r²SCAN run on amorphous InGaZnO4, Ga atom (bonded to 4 O; 3.93 Å from the defect) at an O vacancy (charge 0; the missing O was bonded to 1 In, 1 Ga and 2 Zn; nearest metals Ga at 1.5 Å, Zn at 1.7 Å, In at 2.3 Å, Zn at 2.6 Å and Zn at 3.3 Å) (remark: such values missed their lab check; a learned potential made the glass; the sign means little, as η is near 1) finished: quadrupole coupling C_Q of ⁷¹Ga = -12.1 MHz, field-gradient asymmetry η = 0.95
rev-vdW-DF2//r2SCAN+rVV10 run on Si(100)-(2×1), with one H on each dimer atom, etch step (*Si)2(*SiH)SiH + HF(g) + H2O(g) → (*Si)2(*SiH)SiF + H2(g) + H2O(g) (HF replacing H, with H2O as the proton's relay), 1.18 nm² cell (remark: not checked against measurements) finished: co-adsorption energy of both molecules before reaction (negative if bound) = -0.66 eV, reaction energy (from the separated reactants to the separated products) = -0.98 eV, reaction energy (from the separated reactants to the adsorbed products, before desorption) = -1.34 eV, desorption energy of both gaseous products = 0.36 eV
optB88-vdW//rev-vdW-DF2 run on SiHCl* dissociation to SiCl* + H* at the (321) surface of molybdenum (remark: the same calculation in rev-vdW-DF2 missed its lab check) finished: activation barrier from the adsorbed reactant = 0.06 eV
rev-vdW-DF2 run on Co(cyclo[CCHCHCHCH]) adsorbed on Co(0001) finished: net Bader charge on the adsorbate = -0.46 e, work function change on adsorption (one adsorbate per 0.85 nm²) = -0.88 eV, highest harmonic wavenumber of the adsorbate = 3090 cm-1
r2SCAN+rVV10 run on amorphous SiO2 with 4.1 OH per nm², reaction O-[C3H9Si]* + RuCp2 → O-Ru(C5H5)* + [C3H9Si]C5H5 (RuCp2 = bis(cyclopentadienyl)ruthenium) at a full inhibitor layer of (dimethylamino)trimethylsilane (bound by SiMe3(NMe2) + H* → SiC3H9* + C2H7N; 2.8 per nm²), less one molecule per cell,, 1.45 nm² cell (remark: an unconfirmed saddle; one patch of a glass that a learned potential made; the slab has a lower form) finished: reacting Si-C distance at the transition state = 2.16 Å, reacting Ru-O distance at the transition state = 2.56 Å, reacting Si-O distance at the transition state = 2.12 Å, reacting Ru-C distance at the transition state (shortest of 5) = 2.16 Å, reacting Ru-C distance at the transition state (longest of 5) = 2.55 Å
rev-vdW-DF2//r2SCAN+rVV10 run on H-terminated 4H-SiC(000-1) (one H per surface C atom), etch step (*Si)3CH + H2O(g) → (*Si)3C(OH) + H2(g) (H2O replacing H), simulation box with 0.98 nm² in-plane area (remark: not checked against measurements; on the hexagonally stacked one of this polytype's two terraces) finished: adsorption energy before reaction (negative if bound) = -0.14 eV, reaction energy (from the separated reactants to the separated products) = 1.28 eV, reaction energy (from the separated reactants to the adsorbed products, before desorption) = 1.22 eV, desorption energy of the gaseous product = 0.06 eV
rev-vdW-DF2//r2SCAN+rVV10 run on amorphous AlF3, reaction Al* + 3 F* + Hacac(g) → Al vacancy + AlF2(acac)(g) + HF(g) at a top Al atom (originally bonded to 5 F), periodic surface cell, 1.39 nm² in area (remark: r2SCAN+rVV10 missed its lab check on which materials etch; one site of one small amorphous model) finished: overall reaction energy per atom removed = 2.65 eV
PBEsol on HSE06 geometries run on monoclinic HfO2 (P21/c), interstitial H next to interstitial N, charge +1, spin 1/2, about C1 symmetry, nucleus: Hf with 7 O at 2.07 to 2.29 Å and 1 N at 2.69 Å, 2.69 Å from the atom with the most spin (remark: this charge is never the stable one; the isotropic part lacks core polarization) finished: isotropic ¹⁷⁷Hf hyperfine coupling a = -5.11 MHz, axial ¹⁷⁷Hf hyperfine coupling b (A∥ = a + 2b) = 0.31 MHz
LDA run on wz-AlN:Ca,Si with 16.7% Ca and 16.7% Si as percentages of all cation sites, (0001) film, -1% epitaxial strain, one Al32Ca8Si8N48 SQS supercell (remark: not checked against measurements) finished: longitudinal sound speed along c at open circuit = 9.83 km/s
ωB97M-V/SMD//B3LYP-D4 with 12 explicit outer waters run on solution-phase binding step F⁻ + [VF4(H2O)2]⁻ ⇄ [VF5(H2O)]²⁻ + H2O (solvent: water) (remark: this method missed its lab check; the method's mean absolute error on like measurements is 1.8 log units) finished: log10 of the binding constant at 25 °C = 1.3, standard Gibbs energy of reaction at 25 °C = -7.7 kJ/mol
CCSD(T)//PBE0-D3(BJ) run on the gas-phase reaction ScHCl2 → ScCl2 + H (remark: not checked against measurements) finished: bond dissociation enthalpy at 298 K = 296.4 kJ/mol
ωB97X-D3(BJ) run on gas-phase ligand exchange between HfCl4 and Al(CH3)3 to form Hf(CH3)Cl3 and Al(CH3)2Cl finished: Hf-C distance (new bond in the first product) = 2.17 Å, Hf-C Mayer bond order (new bond in the first product) = 1.10, Hirshfeld charge on the Hf in the first product = 0.68 e, Al-Cl distance (new bond in the second product) = 2.11 Å, Al-Cl Mayer bond order (new bond in the second product) = 1.14, Hirshfeld charge on the Al in the second product = 0.58 e
r²SCAN run on tungsten silicide (WSi2) (I4/mmm), Si-site Ru (Ru_Si), chemical potentials bounded by the elemental phases or spontaneous vacancy formation, competing compounds not considered (remark: not checked against measurements; may not be converged with the cell's size) finished: solution energy (W-rich, Ru from bulk Ru) = 2.74 eV, solution energy (Si-rich, Ru from bulk Ru) = 3.20 eV
B2GP-PLYP-D3(BJ)//ωB97X-D3(BJ) run on the gas-phase dissociation Ge(SH)3 → Ge(SH)2 + SH (remark: not checked against measurements) finished: bond dissociation energy at 0 K = 1.33 eV
rev-vdW-DF2//r2SCAN+rVV10 run on acetic acid adsorbed on bare α-MoO3(010), adsorbed as the whole molecule, 0.77 per square nanometre finished: adsorption energy (negative if bound) = -0.41 eV
r2SCAN + a Boltzmann size-effect model run on CaZn5 (P6/mmm), (0001) top surface, current along [11-20], single crystal with fully diffuse surfaces (remark: not checked against measurements; its bulk resistivity comes from a calculation that missed its lab check) finished: square-wire resistivity at 295 K (5 nm wide) = 28.7 μΩ cm, square-wire resistivity at 295 K (10 nm wide) = 22.0 μΩ cm, square-wire resistivity at 295 K (20 nm wide) = 18.3 μΩ cm
harmonic transition-state theory on r2SCAN+rVV10//rev-vdW-DF2 run on cleavage of H from the cyclic adsorbate cyclo[C(CH(CH3)2)CHCHC(CH3)(O)CHCH]*, leaving cyclo[C(CH(CH3)2)CHCC(CH3)(O)CHCH]* and H*, on Ru(10-15) (remark: the same calculation in rev-vdW-DF2 missed its lab check on barriers) finished: log10 of the forward rate constant in s⁻¹ (200 °C) = 7.8, log10 of the forward rate constant in s⁻¹ (300 °C) = 8.6, log10 of the forward rate constant in s⁻¹ (400 °C) = 9.2, log10 of the backward rate constant in s⁻¹ (300 °C, per site at unit coverages) = 5.7
rev-vdW-DF2 run on Al(C2H5)3Cl* + ScCl2* -> Al(C2H5)2Cl* + Sc(C2H5)Cl2* on Al/Sc-terminated Al3Sc (111) (remark: this method puts whole depositions too far uphill) finished: reaction energy (each species adsorbed separately) = -0.80 eV
HSE06-D3(BJ)//r2SCAN+rVV10 run on amorphous Al2O3 with 7.2×10¹⁴ OH/cm², reaction [C5H7O2]* + AlMe2(OiPr) → Me* + [C5H7O2]AlMe(OiPr)* (AlMe2(OiPr) = isopropoxodimethylaluminium) at a full inhibitor layer of acetylacetone (enol) (bound by Hacac + OH* → C5H7O2* + H2O; 3.6 per nm²), less one molecule per cell,, 1.11 nm² of surface per supercell (remark: not checked against measurements; one patch of a glass that a learned potential made; the slab has a lower form) finished: reaction energy (from the separated reactants to the adsorbed products) = -0.87 eV
r2SCAN+rVV10 run on NH2/NH-terminated β-Si3N4(0001) (6.0 NH2/nm², 6.0 NH/nm²), etch step (*N)2(*NH)GeF + HF(g) → (*N)2GeF2···*NH2 (HF adding across the Ge-N back bond (to *NH); Ge in place of the reacting Si atom), simulation box with 1.50 nm² in-plane area finished: zero-point correction to the activation barrier (from the adsorbed state) = 0.03 eV, zero-point correction to the transition-state energy (relative to the separated reactants) = 0.09 eV, zero-point correction to the adsorption energy before reaction = 0.06 eV, zero-point correction to the reaction energy (from the separated reactants to the product) = 0.14 eV
PBEsol run on cluster of 2 Ti atoms on TiN(111) where the next N layer is replaced in full by O, adsorption only, no surface reaction (remark: the same calculation in r2SCAN+rVV10 missed its lab check; an idealized termination) finished: energy of the heaped or upright form less the flat-lying form = 3.67 eV
r2SCAN with HSE06 band edges run on rutile O2Ti (P4_2/mnm), Au interstitial (Au_i), at the chemical-potential limit giving the lowest formation energy, Δμ(Au) = 0 eV (elemental reference) (remark: a lower state may be missing; an unsure finite-size correction; not checked against measurements) finished: formation energy with Fermi level at valence band top (charge +5) = -3.46 eV
HSE06 run on bromellite (BeO), C–vacancy complex (C_O–V_O), in the lowest-energy configuration along its migration path (remark: a rival form or path lies close; not checked against measurements) finished: relaxation volume (charge 0) = 9.7 Å³
rev-vdW-DF2 run on H2 on I-precovered Ir(111) (5.8 I/nm²), slab area 1.03 × 10⁻¹⁴ cm² per cell (remark: an adsorbed state may be short-lived; only a state on top of the layer, and a chemisorbed one may have been missed) finished: net Bader charge on the adsorbate = -0.02 e, work function change on adsorption = -0.01 eV, highest harmonic wavenumber of the adsorbate = 4212 cm-1